DFT results

crystal; space group; functional; binding energy E_b of the lowest-energy direct exciton [eV]; lowest bright exciton energy [eV]
CBrAs; R3m; HSE06+BSE; 2.661; 3.306